[r²SCAN+D3(BJ)] Ti2SiSbTe2 (P-4m2), on the lattice of Ti2SiAsTe2: c33 = 62.73 GPa, c44 = 25.62 GPa, polycrystalline Poisson's ratio ν (Hill average) = 0.251
[r²SCAN+D3(BJ)] Ag2SnCl6 (R-3): c33 = 25.64 GPa, c44 = 7.66 GPa, polycrystalline Poisson's ratio ν (Hill average) = 0.291, polycrystalline P-wave velocity = 2.779 km s⁻¹, transverse elastic wave velocity in the polycrystal = 1.508 km s⁻¹, θD from elastic constants = 173.6 K
[DFT (PBEsol)] TiMo2 (P63/mmc): c33 = 295.6 GPa, c44 = 46.34 GPa, polycrystalline Poisson's ratio ν (Hill average) = 0.361, polycrystalline P-wave velocity = 6.016 km s⁻¹, transverse elastic wave velocity in the polycrystal = 2.804 km s⁻¹, θD from elastic constants = 369.8 K
[DFT (PBEsol)] MgPdAu6 (I4/mmm, no. 139): c33 = 181.9 GPa, c44 = 36.54 GPa, polycrystalline Poisson's ratio ν (Hill average) = 0.411, polycrystalline P-wave velocity = 3.470 km s⁻¹, transverse elastic wave velocity in the polycrystal = 1.348 km s⁻¹, θD from elastic constants = 178.4 K
[r2SCAN meta-GGA] Sc4RuPd2Zn (R-3m): c33 = 179.3 GPa, c44 = 48.64 GPa, polycrystalline Poisson's ratio ν (Hill average) = 0.319, polycrystalline P-wave velocity = 5.190 km s⁻¹, transverse elastic wave velocity in the polycrystal = 2.673 km s⁻¹, θD from elastic constants = 342.6 K
[HSE06 hybrid DFT] KHF2 (P63/mmc, no. 194) (remark: doubtful: two programs disagree under PBEsol): c33 = 46.81 GPa, polycrystalline Poisson's ratio ν (Hill average) = 0.385, transverse elastic wave velocity in the polycrystal = 1.728 km s⁻¹, θD from elastic constants = 224.2 K
[DFT (PBEsol)] RbTaBr6 (R-3m, no. 166): c33 = 28.54 GPa, c44 = 6.55 GPa, polycrystalline Poisson's ratio ν (Hill average) = 0.348
[DFT (PBEsol)] Ti3TaCd2C2 (P3m1), on the lattice of Ti3TaIn2C2: c33 = 233.9 GPa, c44 = 57.74 GPa, polycrystalline Poisson's ratio ν (Hill average) = 0.257, polycrystalline P-wave velocity = 5.394 km s⁻¹, transverse elastic wave velocity in the polycrystal = 3.087 km s⁻¹, θD from elastic constants = 416.2 K
[r2SCAN meta-GGA] BaHfV2O8 (P-3m1, no. 164): c33 = 105.6 GPa, c44 = 30.13 GPa, polycrystalline Poisson's ratio ν (Hill average) = 0.315, polycrystalline P-wave velocity = 5.098 km s⁻¹, transverse elastic wave velocity in the polycrystal = 2.650 km s⁻¹, θD from elastic constants = 346.5 K
[DFT (PBEsol)] In4Pb (P-3m1, no. 164): c33 = 51.77 GPa, c44 = 8.16 GPa, polycrystalline Poisson's ratio ν (Hill average) = 0.456, polycrystalline P-wave velocity = 2.436 km s⁻¹, transverse elastic wave velocity in the polycrystal = 0.690 km s⁻¹, θD from elastic constants = 78.44 K
[DFT (PBEsol)] MoNi7 (P-6m2, no. 187): c33 = 427.2 GPa, c44 = 71.40 GPa, polycrystalline Poisson's ratio ν (Hill average) = 0.331, polycrystalline P-wave velocity = 6.189 km s⁻¹, transverse elastic wave velocity in the polycrystal = 3.111 km s⁻¹, θD from elastic constants = 468.1 K
[DFT (PBEsol)] LuInO3 (R3c), on the lattice of LuBiO3: c33 = 139.4 GPa, c44 = 44.93 GPa, polycrystalline Poisson's ratio ν (Hill average) = 0.247, polycrystalline P-wave velocity = 4.451 km s⁻¹, transverse elastic wave velocity in the polycrystal = 2.581 km s⁻¹, θD from elastic constants = 347.0 K
[r2SCAN meta-GGA] Cu2ZnTiS4 (I-4, no. 82): c33 = 107.0 GPa, c44 = 31.79 GPa, polycrystalline Poisson's ratio ν (Hill average) = 0.366, polycrystalline P-wave velocity = 5.363 km s⁻¹, transverse elastic wave velocity in the polycrystal = 2.465 km s⁻¹, θD from elastic constants = 310.8 K
[HSE12s] RhAgIr6 (P4/mmm, no. 123): c33 = 491.7 GPa, c44 = 181.6 GPa, polycrystalline Poisson's ratio ν (Hill average) = 0.296, polycrystalline P-wave velocity = 5.204 km s⁻¹, transverse elastic wave velocity in the polycrystal = 2.803 km s⁻¹, θD from elastic constants = 385.2 K
[DFT (PBEsol)] LiSbO3 (R-3c, no. 167): c33 = 254.6 GPa, c44 = 116.2 GPa, polycrystalline Poisson's ratio ν (Hill average) = 0.232, polycrystalline P-wave velocity = 7.151 km s⁻¹, transverse elastic wave velocity in the polycrystal = 4.223 km s⁻¹, θD from elastic constants = 637.0 K
[DFT (PBEsol)] Au2Pt7 (P-31m, no. 162), using the Ru2Pt7 cell parameters: c33 = 491.1 GPa, c44 = 64.55 GPa, polycrystalline Poisson's ratio ν (Hill average) = 0.394, polycrystalline P-wave velocity = 4.486 km s⁻¹, transverse elastic wave velocity in the polycrystal = 1.874 km s⁻¹, θD from elastic constants = 257.9 K